Computed values

Formula	System	Functional	Remark	Result
methylated amorphous SiO2 (a model of SiOCH), with 2.8 Si-CH3 and 1.4 OH per nm²	reaction CF3C2H4SH → C3H4F3S* + H* (by S-H scission, opening one of the surface's Si-O bonds), 1.45 nm² cell	optB88-vdW//r2SCAN+rVV10	r2SCAN+rVV10 missed its lab check on barriers; one patch of a glass that a learned potential made; the slab may have a lower form	activation barrier from the adsorbed state 1.48 eV; ΔE_TS (vs. separated reactants) 0.57 eV
Si(001)-(2×1)-H surface	reaction SiH3(g) + H* → SiH4(g) (abstraction by a radical) at a surface Si atom, 2.36 nm² surface cell	ωB97M-V//r2SCAN+rVV10 with a CCSD(T) cluster correction	r2SCAN+rVV10 missed its lab check on barriers; a barrierless path may exist	activation energy from the adsorbed state 0.24 eV; relative energy of the transition state (zero = separated reactants) -0.02 eV; activation energy of the reverse reaction starting from the adsorbed products 0.72 eV; overall barrier height, largest energy difference between any state and a later, higher one, counting desorption 0.28 eV